First-principles data

Compound; Case; Functional; Remark; A_iso(¹³C) [MHz]; Axial component b of the carbon-13 hyperfine tensor (A∥ = a + 2b) [MHz]; Spin density integrated over the atom's Voronoi cell [electrons]
cubic diamond (C); S substitutional, charge -1, spin 1/2, about C2v symmetry, nucleus: C with 3 C at 1.44 to 1.54 Å and 1 S at 1.71 Å, 1.71 Å from the atom with the most spin, mean of 2 alike; DD-PBE0 on HSE06 geometries; probably depends on the cell's size; 6.22; 1.45; 0.021